DFT results

crystal  space group  system  method  calculated energy band gap [eV]
trigonal HfS<sub>2</sub>Te<sub>2</sub>W  P-3m1, No. 164  pressure: 3 GPa  HSE06+D3(BJ)  0.00